Simulation summary

HfVFeNi (P4mm)
functional: r²SCAN
E_form: -0.09 eV/atom

ordered PbSe0.5S0.5 (P-3m1), (3,3) superlattice
functional: SevenNet-0 (machine-learned potential)
E_form: -0.56 eV/atom

Sr3Ca3Sn2O (P3m1), (1,1) superlattice
functional: GGA-PBEsol
E_form: -1.05 eV/atom

Ba2Ca2SeSTe2 (Pm), (1,1) superlattice
functional: GGA-PBEsol
E_form: -1.87 eV/atom